Computed values

With BEEF-vdW, we obtain for a N_i^{0} center in LaZrNO2 in Pnma (relative to the pure elements, supercell of 40 atoms) (remark: doubtful: it includes the strain energy of another functional's geometry) a defect formation energy of 1.68 eV.
Calculations on a Ga_i^{0} center in InGa4AsSb4 in R3m (relative to the pure elements, supercell of 30 atoms) with r²SCAN yield a defect formation energy of 1.96 eV.
With PET-OMAD-S (machine-learned potential), we obtain for a Sn_i^{0} center in Cs2SnZn2Te4 in P-1 (relative to the pure elements, supercell of 27 atoms) a defect formation energy of 1.68 eV.
Calculations on a neutral Rh vacancy (site 1 of 2) in Sc4FeRh3 in I4/mmm (32-atom cell, from the pure elements) with MS-B86bl (remark: doubtful: it includes the strain energy of another functional's geometry) yield a defect formation energy of 2.98 eV.
With r2SCAN+D3(BJ)-ATM, we obtain for a Ga_Ag^{0} center in Ag3GaBi3S8 in R-3m (relative to the pure elements, supercell of 30 atoms) a defect formation energy of -1.13 eV.
With HSE06, we obtain for a v_C^{0} center in V4AuAlC2 in P-6m2 (relative to the pure elements, supercell of 32 atoms) (remark: doubtful: it includes the strain energy of another functional's geometry) a defect formation energy of 3.14 eV.
With PBEsol, we obtain for a neutral O vacancy (site 1 of 2) in SrYO in P-1 (36-atom cell, from the pure elements) a defect formation energy of 6.33 eV.
With r2SCAN-L, we obtain for a Cr_i^{0} center in AuInCr4S8 in F-43m (relative to the pure elements, supercell of 28 atoms) (remark: doubtful: it includes the strain energy of another functional's geometry) a defect formation energy of 2.28 eV.